First-principles data

Q: What does r2SCAN give for TaNb4V (P-3m1)?
A: The interband ε2 (3 eV) is 17 and the interband ε2 (5 eV) is 18.

Task: estimate the r2SCAN result for Mg2Ir5ZnB2 (P4/mbm).
Answer: unscreened plasma energy of free electrons 5.39 eV, least unscreened plasma energy over polarisations 4.09 eV, plasmonic quality −ε1/ε2 at 633 nm 0.10, sunlight absorbed by an opaque piece 42 %, daylight through a 10 nm film 37 % and mean interband ε2 from 800 to 2500 nm 23

Q: What does r2SCAN+rVV10 give for GeBr2F10 (P21/c)?
A: The field gradient Vzz (Ge) is -10.8 ×10²¹ V/m², the field gradient's asymmetry (Ge) is 0.06, the quadrupole coupling size (Ge) is 51.1 MHz, the highest NQR line (Ge) is 8.51 MHz, the field gradient Vzz (Br) is -158 ×10²¹ V/m² and the field gradient's asymmetry (Br) is 0.14.

Q: What does r2SCAN+rVV10 shifted to the HSE06 gap give for C22H26N4O2S2 (No. 2)?
A: The refractive index at long wavelengths is 1.80, the electronic permittivity is 3.23, the refractive index at 589 nm is 1.85, the birefringence at long wavelengths is 0.299, the birefringence at 589 nm is 0.343 and the Abbe number is 20.